Computed values

[DFT-PBEsol] Sc6SnSe5 in No. 12, In_Sc center (site 1 of 2), 1/24 substitution: substitutional energy = 2.71 eV
[MACE-MPA-0 (machine-learned potential)] chalcopyrite-type ZGP, Cu_Zn center, 1/10 substitution: substitutional energy = 0.38 eV
[HSE06+D3(BJ)] TaMo3Se8 in Imm2, Sc substituting for Mo (site 2 of 2), 1 in 6 (remark: doubtful: it includes the strain energy of another functional's geometry): substitutional energy = 0.20 eV
[DFT-PBEsol] Sc5Ga3 in No. 12, Ge_Ga center (site 2 of 2), 1/12 substitution: substitutional energy = -0.92 eV
[PET-MAD-S 1.6 (machine-learned potential)] YScZn6 in No. 123, Cu_Zn center (next to 8 Zn), 1/24 substitution: substitutional energy = 0.07 eV
[DFT-r2SCAN] Sn2AsTe in No. 160, Al_As center, 1/7 substitution: substitutional energy = 0.82 eV
[PET-OMat-S+D3(BJ) (machine-learned potential)] chalcopyrite CuGaTe2 in I-42d, Sb substituting for Ga, 1 in 10: substitutional energy = 1.71 eV
[r²SCAN+rVV10] MgZrNi2Bi2 in Fdd2, Ta substituting for Zr, 1 in 4: substitutional energy = 2.18 eV
[DFT-r2SCAN] beta-LFP, Cu_Fe center, 1/4 substitution (remark: doubtful: the reference from which the result counts may be unsound): substitutional energy = 1.08 eV
[DFT-HSE06] cadmium diphosphide in No. 33, Pb_P center (site 2 of 2), 1/16 substitution (remark: doubtful: it includes the strain energy of another functional's geometry): substitutional energy = 1.96 eV
[DFT-r2SCAN] Cs2ScCl5 in P4/mmm, I substituting for Cl (6-fold site), 1 in 20: substitutional energy = 1.62 eV
[SCAN] Ca5Ir3O12 in No. 189, Hf_Ir center, 1/6 substitution (remark: doubtful: it includes the strain energy of another functional's geometry): substitutional energy = -7.97 eV